Computed values

* cubic BiPdRhLi [F4̄3m, cubic]: r2SCAN+rVV10 density of states within about 0.2 eV of the Fermi energy 0.673 states/eV per atom, avg. Fermi velocity vF 4.619 10⁵ m/s
* rhombohedral Pb₅P [R32, rhombohedral]: PBEsol density of states within about 0.2 eV of the Fermi energy 0.524 states/eV per atom
* cubic Sn₂Ag [Fm3̄m, cubic]: revPBE (remark: doubtful) density of states within about 0.2 eV of the Fermi energy 0.578 states/eV per atom, avg. Fermi velocity vF 9.906 10⁵ m/s
* tetragonal IrRu [P4/mmm, tetragonal], sheared by +0.75% between the [001] and [110] axes: PBEsol density of states within about 0.2 eV of the Fermi energy 0.884 states/eV per atom, avg. Fermi velocity vF 6.941 10⁵ m/s, energy difference ΔE with respect to the unstrained lattice 0.742 meV/atom, shear stress σs 2.284 GPa
* monoclinic ordered CoNiSi₀.₅Ge₁.₅ [Pm, monoclinic], ε_biax = -0.8% in the (001) plane: PBEsol density of states within about 0.2 eV of the Fermi energy 0.371 states/eV per atom, energy difference ΔE with respect to the unstrained lattice 1.596 meV/atom, mean in-plane stress σ∥ (positive = tensile) -2.346 GPa
* orthorhombic NiCo₂Si₆ [Immm, orthorhombic]: LDA density of states within about 0.2 eV of the Fermi energy 0.209 states/eV per atom
* monoclinic NiCo₂CrB₄ [Pm, monoclinic]: PBEsol density of states within about 0.2 eV of the Fermi energy 0.553 states/eV per atom
* rhombohedral Zr₃CN [R3c, rhombohedral], ε_biax = +1.2% in the (0001) plane: PBEsol density of states within about 0.2 eV of the Fermi energy 0.791 states/eV per atom
* CdB2CGe [Ima2], at 9 GPa: PBE density of states within about 0.2 eV of the Fermi energy 0.195 states/eV per atom
* hexagonal InTi₂N [P6₃/mmc, hexagonal], uniaxial ε_[112̄0] = -2.25%, ε⊥ = 0: PBEsol density of states within about 0.2 eV of the Fermi energy 0.503 states/eV per atom, energy difference ΔE with respect to the unstrained lattice 6.308 meV/atom, tension-positive uniaxial stress -6.566 GPa
* Mg2Cu3O5 [Imm2]: PBEsol density of states within about 0.2 eV of the Fermi energy 0.766 states/eV per atom
* hexagonal VAl [P6̄m2, hexagonal], ε_biax = +0.75% in the (0001) plane: PBEsol density of states within about 0.2 eV of the Fermi energy 0.694 states/eV per atom, energy difference ΔE with respect to the unstrained lattice 1.651 meV/atom, mean in-plane stress σ∥ (positive = tensile) 2.533 GPa